DFT results

| formula | symmetry | case | theory | remark | result |
|---|---|---|---|---|---|
| Y4Co2NiGa | No. 25 | - | PBEsol | - | DOS near EF (about ±0.4 eV) 0.918 states/eV per atom; ΔH_mix relative to Y4Co3Ga (Pmm2) and Y4Ni3Ga (Pmm2) 2.263 meV/atom |
| Mg3RhPd2Ga3 | No. 189 | Ca(Mg) center, on 1 of 9 sublattice sites | TM | doubtful: it includes the strain energy of another functional's geometry | ΔE_sub 0.47 eV |